NiMn3N antiperovskite(210)
functional: DFT-r2SCAN
specific surface energy: 1.68 J m⁻²